{"compound": "perovskite SrTiO3:Ca (3 Ca_Sr per 8 f.u.)", "system": "single quasi-random supercell, zero stress", "method": "HSE06 on r2SCAN+rVV10 geometries", "remark": "not checked against measurements; the perovskite cell's tilts and polarity may come from its cation order", "relative energy ΔE referenced to 0.625 perovskite SrTiO3 and 0.375 perovskite CaTiO3 [meV per formula unit]": 59.7}